First-principles data

Q: What does TASK give for an O vacancy with added 2 Cl near the interface of amorphous SiO2 on amorphous InGaZnO4 (0.8 Å into the amorphous InGaZnO4 from interface 1) (remark: one site in one model; a metastable level in HSE06; includes a wider rearrangement of the stack; the same calculation in HSE06 missed its lab check)?
A: The +1/0 trap level above the valence band edge of amorphous InGaZnO4 is 0.27 eV.

Task: estimate the TASK result for V_O–N complex near the a-Al2O3/a-InGaZnO4 interface (a-Al2O3 side of interface 2, d = 1.4 Å) (remark: one site in one model; the glass itself may hold the carrier; includes a wider rearrangement of the stack; the same calculation in HSE06 missed its lab check).
Answer: +3/0 trap level above the valence band edge of amorphous InGaZnO4 0.24 eV